Calculated properties

a bilayer of H-WSeTe (Se-W-Te from the bottom) on H-WSeTe (Te-W-Se from the bottom) with its upper layer shifted 5/6 of the cell's long diagonal from AbA AcA stacking, sites lettered from the bottom, anions in capitals, AbA BaB is at 1/3 by r²SCAN+rVV10 (remark: not checked against measurements) -> ΔE_tot w.r.t. AbA BaB stacking 53.64 meV per unit cell, vertical separation between the closest atomic planes of neighboring layers 3.589 angstrom